Simulation summary

Compound	Symmetry	System	Theory	Result
monoclinic Bi1 Rh2 Si3	Pm, no. 6	-	r2SCAN meta-GGA	volume per atom 18 Å³ per atom
Fe2In3VO9	P63mc	-	r²SCAN+U	shear modulus 72 GPa; E 191 GPa
NiCoMoS4	P3m1	-	r²SCAN+rVV10	volume per atom 15 Å³ per atom
ScIn2S4	Imma	-	r2SCAN meta-GGA	volume per atom 23 Å³ per atom
HfRuTaO7	P21/c	-	r²SCAN+rVV10	ΔHf -2.6 eV per atom
La2VTe5	P4/mmm	-	r²SCAN+rVV10	net spin moment 0.0 μB per atom
rhombohedral Ba3 Ir1 O6	R-3, no. 148	-	HSE06 hybrid DFT	computed band gap Eg 1.9 eV
orthorhombic P4 Sr3 Y2	Immm, no. 71	-	r2SCAN meta-GGA	ΔHf -1.4 eV per atom
triclinic N2 O6 Ti1	P-1, no. 2	-	r²SCAN+U+rVV10	net spin moment 0.0 μB per atom
trigonal Ge1 Mg1 P4 Sc2	P3m1, no. 156	-	r²SCAN+rVV10	ΔHf -1.0 eV per atom
monoclinic Al1 Lu2 N5 W1	C2/m, no. 12	no spin	r2SCAN meta-GGA	ΔHf -1.3 eV per atom
V8MoGe	P2/m	(011) surface	r2SCAN meta-GGA	γ_surf 2.6 J/m²
orthorhombic F7 Fe1 V1	Imma, no. 74	-	r²SCAN+U	calculated density 3.10 g/cm³
AuRuO2	C2/m	-	r2SCAN meta-GGA	calculated density 10.97 g/cm³; energy above the convex hull of competing phases 64 meV/atom; cohesive energy (E_coh) 4.68 eV per atom; N(EF) 0.35 per eV per atom
monoclinic Fe1 Li1 Se2	Cm, no. 8	-	HSE06 hybrid DFT	largest local moment 3.77 μ_B; μ_0M_s 0.00 T; ferromagnetic stabilization energy relative to the lowest competing magnetic order -261 meV per magnetic atom
orthorhombic Al6 La6 O35 Sr9 Tc4(101) slab	Immm, no. 71	-	r2SCAN meta-GGA	γ_surf 1.4 J/m²
ErMg2ScO5	Pbam	no spin	r²SCAN+U	calculated density 5.77 g/cm³
tetragonal O2 Sc2 Sr1	P4/nmm, no. 129	-	r2SCAN meta-GGA	volume per atom 20 Å³ per atom
rhombohedral Ga1 Lu1 O1	R-3m, no. 166	-	r2SCAN meta-GGA	net spin moment 0.0 μB per atom
hexagonal Ag1 Ba1 Sb1	P6_3/mmc, no. 194	-	r²SCAN+rVV10	shear modulus 30 GPa; E 74 GPa
triclinic Cu1 F7 Ni1	P-1, no. 2	compare: mixture	DFT (PBEsol)	GGA-PBEsol atomic volume 13.36 Å³ per atom; energy of formation ΔEf (GGA-PBEsol) -1.294 eV per atom; maximum local magnetic moment (PBEsol) 0.93 μ_B
monoclinic Nb1 S3 Zr1	Cm, no. 8	-	r²SCAN+rVV10	net spin moment 0.0 μB per atom
orthorhombic Fe4 Os1	Fmmm, no. 69	-	r2SCAN meta-GGA	calculated density 10.99 g/cm³; energy above the convex hull of competing phases 91 meV/atom; cohesive energy (E_coh) 5.27 eV per atom; N(EF) 0.73 per eV per atom
Fe6C	P-3m1	-	r²SCAN with spin-orbit coupling in second variation	orbital magnetic moment of the most magnetic atom (r2SCAN) 0.059 μ_B